Simulation summary

NiSi$_{2}$ grown by thermal ALD on Si-terminated NiSi$_{2}$(111) with the pulse sequence (EtCp)2Ni → Si$_{2}$H$_{6}$, doses: 10 Pa for 2 s then 100 Pa for 10 s, with 5 s purges by a mean-field microkinetic model on rev-vdW-DF2 (worse than guessing on published processes) (remark: this model missed its lab check; growth from the precursor alone may be false; the model has no sink for the precursor's carbon, so any that stays limits growth; saturation is unsure, as dense layers rebuild the surface; unlimited, CVD-like growth from an endless supply of gas, off the film's composition) -> net Ni atom uptake per ALD cycle at 400 °C 790 atoms/nm², net Si atom uptake per ALD cycle at 400 °C 1100 atoms/nm²
Ni(PF$_{3}$)$_{4}$/Si$_{2}$Cl$_{6}$/H$_{2}$ thermal ALD process for Ni$_{2}$Si on Ni-terminated δ-Ni$_{2}$Si(100) (indexed with b < a < c), doses: 10 Pa for 2 s then 100 Pa for 10 s then 100 Pa for 10 s, with 5 s purges by a mean-field microkinetic model on r²SCAN+rVV10//rev-vdW-DF2 (worse than guessing on published processes) (remark: this model missed its lab check; growth from the precursor alone may be false; unlimited, CVD-like growth from an endless supply of gas, off the film's composition, with solid Ni12P5 favoured) -> net Ni atom uptake per ALD cycle at 100 °C 1.1 atoms/nm²